Simulation summary

PBEsol+D3(BJ) gives AgSbO<sub>3</sub> (silver antimonate) (space group C2/m) (remark: doubtful: it includes the strain energy of another functional's geometry) a formation energy from the elements of -1.08 eV/atom.
rVV10 predicts that rhombohedral Na2RuCl6 (space group No. 148) has a formation energy from the elements of -1.30 eV/atom.